With HSE06, we obtain for v<sub>Cu</sub><sup>0</sup> (7-fold site) in monoclinic Ga<sub>2</sub>Cu<sub>7</sub>Ca<sub>3</sub> [C2/m] (36-atom supercell) a DOS within ~0.4 eV of E<sub>F</sub> of 0.377 states/eV per atom.

Calculations on the (10-10) surface of ZrTaCSn [P-3m1] (11.4 Å film) with r2SCAN yield a ⟨d<sub>NN</sub>⟩ of 2.378 Å, a film thickness t from the outermost nuclear positions of 10.43 Å and a shortest interatomic distance d<sub>min</sub> of 2.099 Å.